First-principles data

Q: What does PBEsol on HSE06 geometries give for S on O's site next to Sn on Hf's site in monoclinic HfO2 [P21/c] (charge +1, spin 1/2, on the O site with 3 Hf at a mean 2.08 Å, about C1 symmetry, nucleus: O with 2 Hf at 2.08 to 2.09 Å, 1 Sn at 2.22 Å and 1 S at 2.37 Å, 2.37 Å from the atom with the most spin) (remark: this charge is never the stable one)?
A: The isotropic ¹⁷O hyperfine coupling a is -37.2 MHz, the axial ¹⁷O hyperfine coupling b (A∥ = a + 2b) is -48.9 MHz, the quadrupole coupling eQVzz/h of ¹⁷O is -3.63 MHz and the net spin on the atom (in its Voronoi cell) is 0.307 electrons.

Task: estimate the r2SCAN on HSE06 geometries result for Ga at the Zr position adjacent to Nb at the Zr position in monoclinic ZrO$_{2}$ [P2$_{1}$/c] (charge -1, spin 1/2, about C1 symmetry, nucleus: O with 1 Nb at 1.99 Å, 1 Zr at 2.03 Å and 1 Ga at 2.09 Å, 1.99 Å from the atom with the most spin) (remark: in a test radical the isotropic part was over 25% off the all-electron value).
Answer: isotropic ¹⁷O hyperfine coupling a 1.46 MHz and axial ¹⁷O hyperfine coupling b (A∥ = a + 2b) -2.47 MHz

Q: What does PBEsol on HSE06 geometries give for F at the O position adjacent to N at the O position in HfZrO$_{4}$ [Pc] (polar orthorhombic phase, Hf and Zr in alternate (001) planes, charge +1, spin 1/2, on the O site with 1 Hf and 2 Zr at a mean 2.11 Å and the O site with 2 Hf and 1 Zr at a mean 2.11 Å, about C1 symmetry, nucleus: O with 2 Zr at 2.03 to 2.14 Å and 1 Hf at 2.14 Å, 2.82 Å from the atom with the most spin) (remark: this charge is never the stable one)?
A: The isotropic ¹⁷O hyperfine coupling a is -8.43 MHz, the axial ¹⁷O hyperfine coupling b (A∥ = a + 2b) is -4.72 MHz, the quadrupole coupling eQVzz/h of ¹⁷O is 1.56 MHz and the net spin on the atom (in its Voronoi cell) is 0.029 electrons.

Task: estimate the PBEsol on HSE06 geometries result for Nb at the Mg position in MgO (charge +1, spin 1, about D4h symmetry, nucleus: O with 6 Mg at 2.08 to 2.11 Å, 4.7 Å from the atom with the most spin, mean of 8 alike).
Answer: isotropic ¹⁷O hyperfine coupling a -0.61 MHz, axial ¹⁷O hyperfine coupling b (A∥ = a + 2b) -0.17 MHz, quadrupole coupling eQVzz/h of ¹⁷O -0.05 MHz and net spin on the atom (in its Voronoi cell) 0.001 electrons

Task: estimate the DD-PBE0 on HSE06 geometries result for Y at the Sn position in tetragonal rutile SnO$_{2}$ (charge +1, spin 1, about C2v symmetry, nucleus: O with 2 Sn at 2.04 Å and 1 Y at 2.18 Å, 3.01 Å from the atom with the most spin, mean of 2 alike).
Answer: isotropic ¹⁷O hyperfine coupling a -2.50 MHz, axial ¹⁷O hyperfine coupling b (A∥ = a + 2b) -1.93 MHz and net spin on the atom (in its Voronoi cell) 0.029 electrons

Task: estimate the DD-PBE0 on HSE06 geometries result for Ag at the Ga position in β-Ga$_{2}$O$_{3}$ (charge +1, spin 1/2, on the Ga site with 6 O at a mean 2.00 Å, about C1 symmetry, nucleus: O with 2 Ga at 1.87 to 2.00 Å and 1 Ag at 2.00 Å, 3.23 Å from the atom with the most spin).
Answer: isotropic ¹⁷O hyperfine coupling a -15.1 MHz, axial ¹⁷O hyperfine coupling b (A∥ = a + 2b) -10.2 MHz and net spin on the atom (in its Voronoi cell) 0.057 electrons

Task: estimate the HSE06 result for vanadium at the Ti position in anatase TiO$_{2}$ (charge +2, spin 1/2, about C1 symmetry, nucleus: O with 1 V at 1.91 Å and 2 Ti at 1.99 to 2.01 Å, 2.64 Å from the atom with the most spin) (remark: a lower, rearranged state exists).
Answer: isotropic ¹⁷O hyperfine coupling a -9.29 MHz, axial ¹⁷O hyperfine coupling b (A∥ = a + 2b) -6.64 MHz, quadrupole coupling eQVzz/h of ¹⁷O -2.68 MHz, field-gradient asymmetry η 0.48, net spin on the atom (in its Voronoi cell) 0.038 electrons and net s spin on the atom (in its PAW sphere) 0.001 electrons

Q: What does DD-PBE0 on HSE06 geometries give for La at the Al position adjacent to an O interstitial in sapphire (Al$_{2}$O$_{3}$) (charge +2, spin 1, about C1 symmetry, nucleus: O with 4 Al at 1.86 to 2.02 Å, 4.81 Å from the atom with the most spin)?
A: The isotropic ¹⁷O hyperfine coupling a is -10.5 MHz, the axial ¹⁷O hyperfine coupling b (A∥ = a + 2b) is -7.49 MHz, the quadrupole coupling eQVzz/h of ¹⁷O is 1.93 MHz and the net spin on the atom (in its Voronoi cell) is 0.082 electrons.

Task: estimate the HSE06 result for As at the Si position adjacent to Sn at the Si position in alpha-quartz SiO$_{2}$ (charge 0, spin 1/2, about C1 symmetry, nucleus: O with 1 Si at 1.62 Å and 1 As at 1.79 Å, 1.79 Å from the atom with the most spin) (remark: this charge is never the stable one).
Answer: isotropic ¹⁷O hyperfine coupling a -150 MHz, axial ¹⁷O hyperfine coupling b (A∥ = a + 2b) -32.2 MHz, quadrupole coupling eQVzz/h of ¹⁷O -6.59 MHz, field-gradient asymmetry η 0.43, net spin on the atom (in its Voronoi cell) 0.190 electrons and net s spin on the atom (in its PAW sphere) 0.018 electrons

Task: estimate the DD-PBE0 on HSE06 geometries result for F on O's site next to La on Zr's site in ZrSiO4 [I41/amd] (charge +1, spin 1/2, about C1 symmetry, nucleus: O with 1 Si at 1.66 Å and 2 Zr at 2.21 to 2.30 Å, 2.26 Å from the atom with the most spin) (remark: the defect's images may have set the spin's place).
Answer: isotropic ¹⁷O hyperfine coupling a -54.4 MHz, axial ¹⁷O hyperfine coupling b (A∥ = a + 2b) -58.0 MHz and net spin on the atom (in its Voronoi cell) 0.348 electrons

Task: estimate the DD-PBE0 on HSE06 geometries result for Co on La's site in hexagonal La2O3 [P-3m1] (charge -2, spin 1, about C1 symmetry, nucleus: O with 1 Co at 1.91 Å and 3 La at 2.39 to 2.43 Å, 1.91 Å from the atom with the most spin, mean of 2 alike).
Answer: isotropic ¹⁷O hyperfine coupling a -1.56 MHz, axial ¹⁷O hyperfine coupling b (A∥ = a + 2b) -1.97 MHz, quadrupole coupling eQVzz/h of ¹⁷O -2.26 MHz and net spin on the atom (in its Voronoi cell) 0.021 electrons

Task: estimate the DD-PBE0 on HSE06 geometries result for F at the O position adjacent to a vacancy on the Y sublattice in cubic Y$_{2}$O$_{3}$ [Ia-3] (charge -1, spin 1/2, on the Y site with 6 O at a mean 2.28 Å, about C1 symmetry, nucleus: O with 3 Y at 2.15 to 2.21 Å, 3.19 Å from the atom with the most spin) (remark: this charge is never the stable one).
Answer: isotropic ¹⁷O hyperfine coupling a -3.08 MHz, axial ¹⁷O hyperfine coupling b (A∥ = a + 2b) -3.59 MHz, quadrupole coupling eQVzz/h of ¹⁷O -1.38 MHz and net spin on the atom (in its Voronoi cell) 0.020 electrons